DFT results

ωB97M-V/SMD//B3LYP-D4 predicts that the breaking of the Mo-O bond in a cluster model of MoO3, MoO2(OH)-OMoO2OH, on reaction with HF2⁻ in the aqueous phase (3 additional explicit H₂O, etchant at 1 mol L⁻¹, path starting with binding of the new group at the metal center) (remark: this method missed its lab check; includes the metal's uptake of water; the metal may hold too few waters; forms with a further bridge, which can be much lower, were left out) has a Gibbs free energy of association of the separated reactants into the reactant complex at 25 °C of -4.6 kJ mol⁻¹, a Gibbs free energy difference ΔG at 25 °C of transition state 1 (Mo-F formation accompanied by H transfer) with respect to the sum of the isolated reactants of 8.8 kJ mol⁻¹, a relative free energy ΔG of IM1 at 25 °C (bond still intact, new ligand other than water at the metal centre, separated reactants taken as zero) of -22.0 kJ mol⁻¹, a ΔG(separated reactants → TS2) for Mo–F bond formation with transfer of H at 25 °C of -12.9 kJ mol⁻¹, a Gibbs free energy of the second intermediate (bond intact, new non-water ligand on the metal) relative to the separated reactants at 25 °C of -40.4 kJ mol⁻¹ and a ΔG of the product complex vs. separated reactants (25 °C) of 1.9 kJ mol⁻¹.